DFT results

According to TASK, an O vacancy with added 2 H near the interface of nitrided SiO2 on the polar faces of 4H-SiC (0.9 Å into the amorphous SiO2 from interface 1, the Si face, (0001), of 4H-SiC against nitrided SiO2) (remark: one site in one model; the same calculation in HSE06 missed its lab check) has a position of the +2/0 charge transition level relative to the valence-band maximum of 4H-SiC of 0.14 eV.
According to r2SCAN+rVV10, RuO4 adsorbed on a full inhibitor layer of butanethiol (bound by BuSH → C4H9S* + ½ H2; 5.6 per nm²) on TiN (100), bare (1.78 nm² cell) (remark: not checked against measurements; the reference layer relaxed to a lower form) has a ΔE_ads for the molecularly adsorbed state (negative = stable) of -0.60 eV.
At the ωB97M-V//ωB97X-D3(BJ) level, the gas-phase dissociative electron attachment e⁻ + Si(O)Me → SiO⁻ + CH3 (remark: not checked against measurements) shows a thermodynamic energy threshold E_thr at 0 K of 0.86 eV.
According to r2SCAN+rVV10, one Na atom on free-standing monolayer 1H-MoS2 with one S vacancy in the top face, under 4% biaxial tensile strain (remark: this method missed its lab check) has a binding energy at the global-minimum site with respect to the free atom, positive if bound of 2.78 eV, an energy of the transition state for crossing the sheet, with the free atom as zero of 2.06 eV, a most favourable site energy per Na atom relative to bulk Na of -1.65 eV, a transition-state energy for passing through the sheet, relative to bulk Na of 3.20 eV, an energy of the lowest-energy site referenced to the adatom on the pristine sheet of -0.64 eV and a transition-state energy of through-layer migration, adatom on the pristine layer as reference of 4.20 eV.
At the scalar-relativistic r2SCAN level, the Be + C system (two neutral atoms in free space) (lowest electronic state found, relative to the separate atoms) (remark: not checked against measurements) shows a pair potential V(r) at r = 1.2 Å of 0.929 eV, a pair potential V(r) at r = 1.3 Å of -0.901 eV and a pair potential V(r) at r = 1.4 Å of -1.968 eV.
According to r2SCAN meta-GGA, a Ga dangling bond (two As and one O neighbours) near the interface of Al2O3 on Ga-terminated GaAs(001) (0.8 Å into the GaAs from interface 1, the upper cation-terminated (001) face of GaAs against Al2O3, total charge 0, reaction: Ga-H + HF → Ga-F + H2) (remark: one path at one site in one model; the products have a lower arrangement; not checked against measurements) has a final-state energy EFS measured from the neutral passivated site and gas-phase HF at infinite separation of -0.59 eV.
According to rev-vdW-DF2, solid Zr(C16H34N2O2)(OiPr)2 (C16H34N2O2 has SMILES CN(CCN(C)CC([O-])C(C)(C)C)CC([O-])C(C)(C)C) (molecular crystal, space group P-1, 2 formula units per primitive cell, hypothetical packing copied from the Ti analogue) has a D_calc of 1.249 g/cm3.
At the ωB97M-V//ωB97X-D3(BJ) level, dissociative electron capture by gaseous ZnClBr to give ZnBr + Cl⁻ (remark: not checked against measurements) shows a thermodynamic energy threshold E_thr at 0 K of 0.79 eV.
According to RPBE//r2SCAN+rVV10, the etch step (*N)2(*NH)Si(SH) + HF(g) + H2O(g) → (*N)2(*NH)SiF + H2O(g) + H2S(g) (HF replacing SH, with H2O as the proton's relay) on β-Si3N4(0001) slab capped with 6.0 NH2/nm² and 6.0 NH/nm² (1.50 nm² cell) (remark: not checked against measurements; a lower adsorbed state, with the proton already passed, may exist) has a ΔE_ads of the co-adsorbed reactant pair (negative if favorable) of -0.53 eV.
At the RPBE//rev-vdW-DF2 level, the reaction NH* + O* → OH* + N* on Co(0001) (remark: not checked against measurements) shows a ΔEr (each adsorbed species calculated separately) of 0.45 eV.
At the ωB97X-D3(BJ) level, gaseous ReI⁺ (sextet, cation of: rhenium monoiodide) shows a Hirshfeld charge q(Re) of 0.81 e, a Hirshfeld charge q(I) of 0.20 e, a Re Hirshfeld spin population of 4.68 and an I Hirshfeld spin population of 0.32.
According to a collision-limit estimate on CCSD(T)//PBE0-D3(BJ), the gas-phase reaction Sn(CH2Ph)Cl3 → SnCl3 + CH2Ph (remark: not checked against measurements) has a log10 of the upper limit to the high-pressure-limit rate constant (s⁻¹) at 200 °C of -7.2, a log10 of the upper limit to the high-pressure-limit rate constant (s⁻¹) at 300 °C of -2.5 and a log10 of the upper limit to the high-pressure-limit rate constant (s⁻¹) at 400 °C of 0.8.